Simulation summary

formula & space group & system & theory & remark & result \\
\hline
SnSiGe$_{2}$ & #38 & - & WC & - & V/N 25.3 A^3/atom \\
RbAlP & #12 & - & PET-MAD-S 1.6 (machine-learned potential) & - & polycrystalline shear modulus in the Voigt-Reuss-Hill approximation 21.50 GPa; Hill-averaged Young's modulus 52.86 GPa; Poisson's ratio (Voigt–Reuss–Hill average) 0.229; polycrystalline longitudinal sound velocity 4.478 km s⁻¹; transverse elastic wave velocity in the polycrystal 2.654 km s⁻¹; elastic-constant Debye temperature T$_{D}$ 295.4 K \\
SnSi5 & P-3m1 & - & LDA & - & V/N 21.3 A^3/atom \\
Mg$_{3}$Nb$_{6}$O$_{11}$ & #164 & +1.5% (10$\bar{1}$0) biaxial strain & evGW@r2SCAN & - & calculated direct band gap 1.836 eV \\
Ca2Rh & Pnma & - & OFR2 & doubtful: it includes the strain energy of another functional's geometry & relative total energy (Fm$\bar{3}$m phase taken as zero) -73.25 meV per atom \\
Rh$_{6}$Cu$_{3}$AlIn$_{2}$ & #12 & - & HSE & doubtful: it includes the strain energy of another functional's geometry & E$_{form}$ -0.39 eV atom⁻¹ \\
silicon(IV) chloride & #217 & 1 GPa & PBEsol+D3(BJ) & - & V/N 27.4 A^3/atom \\
Hf2Ag2ZnF14 & C2/m & at 2.5 GPa & GGA-PBEsol & doubtful & harmonic average of the effective mass of holes over crystal directions 1.921 m0 \\